K$_{2}$MgCl$_{4}$ (No. 227) was studied in r²SCAN+rVV10, where its formation energy equals -2.2 eV per atom.
Within r²SCAN+rVV10, PbBiCuO$_{2}$Te (No. 129) is found to have a formation energy of -0.8 eV per atom.
Within r2SCAN meta-GGA, Ti4Ge3 (I-43d) is found to have a formation energy of -0.7 eV per atom.
Within r²SCAN+U, Tl$_{2}$Cr$_{3}$O$_{12}$ (No. 60) is found to have a formation energy of -1.4 eV per atom.
Fe$_{4}$BeAs$_{2}$ (No. 140) was studied in r2SCAN meta-GGA, where its formation energy equals -0.1 eV per atom.
Within r2SCAN meta-GGA, OsSi$_{2}$ (No. 64) is found to have a formation energy of -0.5 eV per atom. In experiments on it, the formation enthalpy is -24.6 kcal/mol (298 K).
Lu3MgAs3Te (P4/nmm) was studied in r²SCAN+rVV10, where its formation energy equals -1.5 eV per atom.
Within r2SCAN meta-GGA, ordered Na$_{2.5}$Li$_{0.5}$O$_{5}$S (No. 107) is found to have a formation energy of -1.8 eV per atom.